Calculated properties

According to rev-vdW-DF2, CHOH(ads) on CH2CHCHCH2-precovered Ru(0001) with a CH2CHCHCH2 areal density of 2.0 × 10^14 cm⁻² (lateral cell area: 1.02 nm²) (remark: an adsorbed state may be short-lived) has a shortest bond from adsorbate C to surface Ru of 2.06 Å, a shortest bond from adsorbate O to surface Ru of 2.25 Å, a C-H bond length within the adsorbate of 1.11 Å, a C-O bond length within the adsorbate of 1.49 Å and a O-H bond length within the adsorbate of 0.98 Å.
According to rev-vdW-DF2, CH2CCHC(CH2)O* on Al/Ru-terminated RuAl(110) has a shortest bond from adsorbate C to surface Ru of 2.10 Å, a shortest bond from adsorbate C to surface Al of 2.23 Å, a shortest bond from adsorbate O to surface Al of 1.85 Å, a shortest bond from adsorbate O to surface Ru of 2.24 Å, a longest C-C bond length within the adsorbate of 1.46 Å and a C-O bond length within the adsorbate of 1.38 Å.